DFT results

HgZn3S3Te (space group P3m1) was studied in HSEsol, where its calculated band gap Eg equals 0.6 eV.
Within r²SCAN, chromium oxide (CrO) (space group P4_2/mmc, No. 131) (remark: not the ground state) is found to have a D(E) averaged from about 0.2 eV below to about 0.2 eV above EF of 0.274 states/eV per atom, an average band velocity magnitude at EF of 4.831 10⁵ m/s, a spin polarisation in the vicinity of the Fermi level of -33.22 % and a largest local magnetic moment (spin contribution) of 3.227 μB.